First-principles data

Q: What does r2SCAN+U give for Ni2SiO4 [Fd-3m]?
A: The magnetic moment is 0.00 Bohr magnetons per atom.